Calculated properties

| Crystal | Symmetry | System | Method | Result |
|---|---|---|---|---|
| Cu4CdZnSn2S8 | P-42m | Al on Sn's site, site 1c at 0 0 0.5, in the growth that favours it most | r2SCAN with HSE06 band edges | formation energy with Fermi level at valence band top (charge 0) 0.90 eV; formation energy with Fermi level at valence band top (charge -1) 0.96 eV |
| TbPtIn | P-62m | (0001) surface, ending in Tb3Pt over Pt2In3 and, on the other side, ending in Pt2In3 over Tb3Pt | DFT-r2SCAN | mean surface energy 1.38 J/m²; mean tensile surface stress averaged over directions 1.1 N/m |
| Bi2Cu2O2TeSe | P4mm | (100) surface, ending in BiCuOTe over BiCuOSe, from the bulk band edges | DFT-HSE06 | electron affinity 3.76 eV |
| BaGa2SiS6 | P1 | (010) surface, ending in S over Ga, from the bulk band edges | DFT-HSE06 | ionization potential 7.72 eV |